Computed values

trigonal InMnVF₆ [P312, No. 149]
functional: PBEsol+DMFT
largest lasting moment of a d shell in the paramagnet: 4.913 μB
largest instantaneous moment of a d shell: 4.921 μB

trigonal Ni₂PtAl₃ [P3m1, No. 156], -1% biaxial strain parallel to (101̄0)
functional: PBEsol+DMFT
largest lasting moment of a d shell in the paramagnet: 0.094 μB
largest instantaneous moment of a d shell: 0.979 μB
mass enhancement of the quasiparticles: 1.203

orthorhombic ZrNiAs [Cmcm, No. 63], +0.8% biaxial strain parallel to (001)
functional: PBEsol+DMFT
largest lasting moment of a d shell in the paramagnet: 0.069 μB
largest instantaneous moment of a d shell: 1.043 μB
mass enhancement of the quasiparticles: 1.115

hexagonal MnFe₆Ge [P6̄m2, No. 187]
functional: PBEsol+DMFT
largest lasting moment of a d shell in the paramagnet: 3.249 μB
largest instantaneous moment of a d shell: 3.504 μB

HfCo2Ga [Fm-3m]
functional: PBEsol+DMFT
largest lasting moment of a d shell in the paramagnet: 0.384 μB
largest instantaneous moment of a d shell: 1.424 μB
mass enhancement of the quasiparticles: 1.732

Co9B2Ge4 [I-42m], +4.5% uniaxial strain along [001], other dimensions held
functional: PBEsol+DMFT
largest lasting moment of a d shell in the paramagnet: 0.321 μB
largest instantaneous moment of a d shell: 1.443 μB
mass enhancement of the quasiparticles: 1.616

orthorhombic Hf₂ZrVN₄ [Pmmm, No. 47], pressure: 12 GPa
functional: PBEsol+DMFT
largest lasting moment of a d shell in the paramagnet: 2.001 μB
largest instantaneous moment of a d shell: 2.448 μB

rhombohedral Fe₂Co₂Al [R3̄m, No. 166]
functional: PBEsol+DMFT
largest lasting moment of a d shell in the paramagnet: 2.060 μB
largest instantaneous moment of a d shell: 2.458 μB

tetragonal NbIrGa₅ [P4/mmm, No. 123]
functional: PBEsol+DMFT
largest lasting moment of a d shell in the paramagnet: 0.235 μB
largest instantaneous moment of a d shell: 1.758 μB
mass enhancement of the quasiparticles: 1.099

D019 Fe₃Ga, -3% biaxial strain parallel to (0001)
functional: PBEsol+DMFT
largest lasting moment of a d shell in the paramagnet: 1.311 μB
largest instantaneous moment of a d shell: 2.107 μB
mass enhancement of the quasiparticles: 3.356

orthorhombic Fe₃Co [Immm, No. 71]
functional: PBEsol+DMFT
largest lasting moment of a d shell in the paramagnet: 2.123 μB
largest instantaneous moment of a d shell: 2.523 μB

tetragonal Lu₂CuO₄ [I4/mmm, No. 139]
functional: PBEsol+DMFT
largest lasting moment of a d shell in the paramagnet: 0.227 μB
largest instantaneous moment of a d shell: 0.800 μB
mass enhancement of the quasiparticles: 2.059

D022 VAl3 [I4/mmm], +2% biaxial strain in the (110) plane
functional: PBEsol+DMFT
largest lasting moment of a d shell in the paramagnet: 0.202 μB
largest instantaneous moment of a d shell: 1.863 μB
mass enhancement of the quasiparticles: 1.278

hexagonal V₂MoTe₆ [P6̄m2, No. 187]
functional: PBEsol+DMFT
largest lasting moment of a d shell in the paramagnet: 0.794 μB
largest instantaneous moment of a d shell: 2.009 μB
mass enhancement of the quasiparticles: 1.821

monoclinic Co₆Rh [C2/m, No. 12]
functional: PBEsol+DMFT
largest lasting moment of a d shell in the paramagnet: 0.875 μB
largest instantaneous moment of a d shell: 1.659 μB
mass enhancement of the quasiparticles: 2.356

rhombohedral Mn₆Te₅S [R3, No. 146], +1.6% strain along [112̄0], no Poisson relaxation
functional: PBEsol+DMFT
largest lasting moment of a d shell in the paramagnet: 4.786 μB
largest instantaneous moment of a d shell: 4.808 μB

NiAs-type VS
functional: PBEsol+DMFT
largest lasting moment of a d shell in the paramagnet: 0.496 μB
largest instantaneous moment of a d shell: 1.972 μB
mass enhancement of the quasiparticles: 1.528

tetragonal ZrNi₂Sb₂ [I4/mmm, No. 139]
functional: PBEsol+DMFT
largest lasting moment of a d shell in the paramagnet: 0.044 μB
largest instantaneous moment of a d shell: 0.935 μB
mass enhancement of the quasiparticles: 1.163

Fe5Co6In [Immm]
functional: PBEsol+DMFT
largest lasting moment of a d shell in the paramagnet: 2.441 μB
largest instantaneous moment of a d shell: 2.688 μB

TiMn [P4/nmm]
functional: PBEsol+DMFT
largest lasting moment of a d shell in the paramagnet: 0.284 μB
largest instantaneous moment of a d shell: 2.011 μB
mass enhancement of the quasiparticles: 1.289

tetragonal Y₂Co₅P₂ [P4/mmm, No. 123], under biaxial strain of +3% in the (001) plane, other dimensions fixed
functional: PBEsol+DMFT
largest lasting moment of a d shell in the paramagnet: 0.537 μB
largest instantaneous moment of a d shell: 1.493 μB
mass enhancement of the quasiparticles: 1.653

tetragonal VFeCoGa [P4₂/mmc, No. 131]
functional: PBEsol+DMFT
largest lasting moment of a d shell in the paramagnet: 0.462 μB
largest instantaneous moment of a d shell: 1.779 μB
mass enhancement of the quasiparticles: 1.717

tetragonal WIr₂Co [I4/mmm, No. 139]
functional: PBEsol+DMFT
largest lasting moment of a d shell in the paramagnet: 0.652 μB
largest instantaneous moment of a d shell: 1.574 μB
mass enhancement of the quasiparticles: 1.613

tetragonal MoFe₂Pt₃ [P4/mmm, No. 123], under biaxial strain of -2.4% in the (001) plane, other dimensions fixed
functional: PBEsol+DMFT
largest lasting moment of a d shell in the paramagnet: 2.344 μB
largest instantaneous moment of a d shell: 2.658 μB